Calculated properties

a-InGaZnO4 obtained at a quenching rate of 3 K ps⁻¹, In atom (with a share of the trapped electrons; neighbours O at 2.07, 2.15, 2.25 and 2.35 Å; nearest metal In at 2.80 Å; 2.66 Å from the defect) at interstitial H (charge -1; as a hydroxyl; nearest metals Ga at 2.4 Å, Ga at 2.5 Å, Zn at 2.5 Å, Ga at 2.6 Å and In at 2.7 Å) by DFT-r2SCAN (remark: a learned potential made the glass; metals trap two of the electrons, and in HSE06 such forms are almost never as stable as charge +1; includes a lasting rearrangement of the glass) => gain of s electrons in the atom's sphere (relative to the same atom without the defect) 0.15